Simulation summary

SiC (F-43m), Fe on Si's site at the C core of the Lomer edge dislocation, Burgers vector 1/2⟨110⟩, line along ⟨110⟩, glide plane (001), core structure: 5/7 ring, one defect per 12.3 Å of line / r²SCAN (remark: this method missed its lab check in Si; the crystal between the cell's cores is strongly sheared) / binding energy to the dislocation in charge state -1 (positive = attractive): 1.41 eV / binding energy to the dislocation in charge state +1 (positive = attractive): 1.08 eV / binding energy to the dislocation in charge state 0 (positive = attractive): 1.04 eV
silicon (Fd-3m), substitutional Cr on the Si site at a perfect 60° dislocation, Burgers vector 1/2⟨110⟩, line along ⟨110⟩, glide plane (111), core structure: glide set, with a 5/7 ring and its core atoms paired along the line, one defect per 15.4 Å of line / r²SCAN (remark: this method missed its lab check) / defect–dislocation binding energy at E_F = E_V + 0.21 eV, positive for attraction: 1.13 eV / defect–dislocation binding energy at E_F = E_V + 0.34 eV, positive for attraction: 1.13 eV